When rhombohedral IrBr3 in R-3, no. 148 is calculated with r2SCAN+rVV10, the mass density is 6.87 g/cm^3, the ΔE vs. competing phases is -138 meV per atom and the cohesive energy per atom is 3.36 eV atom⁻¹. When IrBr3 (C2/m) is measured, the cohesive energy is 3.06 eV per atom (heats of formation). When IrBr3 (monoclinic, C2/m) is measured, the density is 6.82 g/cm³ (298 K).

When rhombohedral BiSn2Te2 in R3m, no. 160 (compare: mixture) is calculated with DFT-PBE, the volume per atom (PBE) is 32.45 Å^3/atom and the formation energy ΔE_f at the Perdew–Burke–Ernzerhof level is -0.081 eV atom⁻¹.

We ran DFT-r2SCAN on Li2PbMgS4 in Pmn21 and found that its mass density is 3.39 g/cm^3, its ΔE vs. competing phases is 83 meV per atom and its cohesive energy per atom is 3.51 eV atom⁻¹.

We ran DFT-HSE06 on Ge(TeO3)2 in P21 and found that its calculated E_g is 4.5 eV.